formula	case	functional	d_min(Au_ads···H_surf), nonbonded [Å]	maximum change in Au–P bond length upon adsorption [Å]
AuMe3(PMe3) adsorbed on hydroxylated α-Al2O3(0001), with 15.3 bridging OH per nm²	non-dissociative adsorption, θ = 0.73 nm⁻²	r2SCAN+rVV10	2.54	0.014